Computed values

We ran HSE06 on Ga_As near the interface of Al2O3-capped, cation-terminated In0.5Ga0.5As(001) (7.9 Å into the In0.5Ga0.5As from interface 2, the lower cation-terminated (001) face of In0.5Ga0.5As against Al2O3, at a site bonded to 2 Ga + 2 In, Fermi level at the VBM of In0.5Ga0.5As, against α-Ga and grey As) (remark: one site in one model; a hybrid's energy for a metal is a doubtful reference; not checked against measurements) and found that its formation energy, charge state +1 is 2.35 eV, its formation energy, charge state 0 is 2.30 eV, its formation energy, charge state -1 is 2.71 eV and its formation energy, charge state -2 is 3.48 eV.

We ran RPBE//rev-vdW-DF2 on SiHCl2/Rh(100) (remark: the same calculation in rev-vdW-DF2 missed its lab check) and found that its formation energy referenced to gas-phase HCl, SiH4 and H2 is -2.24 eV.

We ran rev-vdW-DF2 on COOH adsorbed on Ru(0001) precovered with 0.6 cymene per nm² (1.59 nm² cell, cymene: p-cymene) (remark: this method missed its lab check on clean surfaces) and found that its formation energy referenced to gas-phase H2O, CH4 and H2 is 0.89 eV.

When adsorbed CH2OH on Al/Ru-terminated RuAl(110) is calculated with rev-vdW-DF2 (remark: this method missed its lab check), the formation energy referenced to gas-phase CH4, H2O and H2 is 0.89 eV.